Computed values

[perturbation theory (r2SCAN)] Pb₃CdSe₄ [#166]: optical dielectric constant (AMSET input) = 15.2
[perturbation theory (r2SCAN)] rubidium tungstate [#12]: optical dielectric constant (AMSET input) = 2.5
[perturbation theory (r2SCAN)] LaCdAsO [#129]: optical dielectric constant (AMSET input) = 9.1
[perturbation theory (r2SCAN)] Al2TeSe2 [I41md]: optical dielectric constant (AMSET input) = 5.5
[perturbation theory (r2SCAN)] CdI2-type MgBr2 [P-3m1]: optical dielectric constant (AMSET input) = 3.2
[perturbation theory (r2SCAN)] LaIn3S6 [P21/m]: optical dielectric constant (AMSET input) = 7.6
[perturbation theory (r2SCAN)] Cu₂HgSiSeS₃ [#8]: optical dielectric constant (AMSET input) = 8.9
[perturbation theory (r2SCAN)] magnesium boron nitride [#185], temperature: 900, bands: hse06, carriers: holes, doping: 19: optical dielectric constant (AMSET input) = 3.8
[perturbation theory (r2SCAN)] chalcopyrite MgSnAs₂, temperature: 900, bands: hse06, carriers: electrons, doping: 19: optical dielectric constant (AMSET input) = 9.7
[perturbation theory (r2SCAN)] Ba3Sn2 [P43212]: optical dielectric constant (AMSET input) = 18.9
[perturbation theory (r2SCAN)] stannite Cu2HgSiTe4 [I-42m], temperature: 900, bands: hse06, carriers: electrons, doping: 19: optical dielectric constant (AMSET input) = 13.9
[perturbation theory (r2SCAN)] NaMgBO3 [C2/c]: optical dielectric constant (AMSET input) = 2.6
[perturbation theory (r2SCAN)] thortveitite-type indium germanate [#12]: optical dielectric constant (AMSET input) = 3.6
[perturbation theory (r2SCAN)] AgCdGaTe3 [Cc], temperature: 300, bands: hse06, carriers: electrons, doping: 19: optical dielectric constant (AMSET input) = 9.2
[perturbation theory (r2SCAN)] Be₂SnGeSb₄ [#82]: optical dielectric constant (AMSET input) = 14.5
[perturbation theory (r2SCAN)] Al₂GeTe [#122]: optical dielectric constant (AMSET input) = 10.1
[perturbation theory (r2SCAN)] Hf2ZrN4 [C2/m], temperature: 600, bands: hse06, carriers: electrons, doping: 19: optical dielectric constant (AMSET input) = 8.8
[perturbation theory (r2SCAN)] SrSn3S4 [Pm]: optical dielectric constant (AMSET input) = 11.0
[perturbation theory (r2SCAN)] AgZnGaSe₃ [#8]: optical dielectric constant (AMSET input) = 7.5
[perturbation theory (r2SCAN)] Cu₂Ga₂Te₃Se [#5]: optical dielectric constant (AMSET input) = 11.2
[perturbation theory (r2SCAN)] ternary skutterudite Ge₃Ir₂Se₃: optical dielectric constant (AMSET input) = 13.7
[perturbation theory (r2SCAN)] InAsSe [Pnma]: optical dielectric constant (AMSET input) = 9.5
[perturbation theory (r2SCAN)] Mg2CdSeS2 [Cmc21]: optical dielectric constant (AMSET input) = 4.5
[perturbation theory (r2SCAN)] CuBS₂ [#122]: optical dielectric constant (AMSET input) = 7.8
[perturbation theory (r2SCAN)] MgZnO2 [Pna21], temperature: 900, bands: hse06, carriers: electrons, doping: 19: optical dielectric constant (AMSET input) = 3.4
[perturbation theory (r2SCAN)] chalcopyrite ZnSnP2 [I-42d], temperature: 900, bands: hse06, carriers: electrons, doping: 19: optical dielectric constant (AMSET input) = 10.5
[perturbation theory (r2SCAN)] BiScS₃ [#62], temperature: 600, bands: hse06, carriers: holes, doping: 19: optical dielectric constant (AMSET input) = 8.4
[perturbation theory (r2SCAN)] AgZn2InSe4 [I-42m], temperature: 900, bands: hse06, carriers: electrons, doping: 19: optical dielectric constant (AMSET input) = 7.3
[perturbation theory (r2SCAN)] alpha-bismuth niobate: optical dielectric constant (AMSET input) = 5.6
[perturbation theory (r2SCAN)] inverse spinel zinc orthostannate [#74]: optical dielectric constant (AMSET input) = 4.1
[perturbation theory (r2SCAN)] Ba₃AlP₃ [#64]: optical dielectric constant (AMSET input) = 7.7
[perturbation theory (r2SCAN)] NbI2Cl2 [Immm], temperature: 900, bands: hse06, carriers: holes, doping: 19: optical dielectric constant (AMSET input) = 5.9